Simulation summary

crystal	space group	case	functional	result	experiment
Fe6CoGe	R-3m, rhombohedral	(01-18) surface	DFT (r2SCAN)	work function φ 4.74 eV	-
CrO2	Pnma, orthorhombic	-	DFT (r2SCAN)	largest atom-resolved magnetic moment 1.80 μB; μ_0M_s 0.75 T; E(lowest non-FM order) − E(FM) 54 meV per magnetic atom	CrO2 (P42/mnm): saturation magnetisation = 0.647 T (298 K)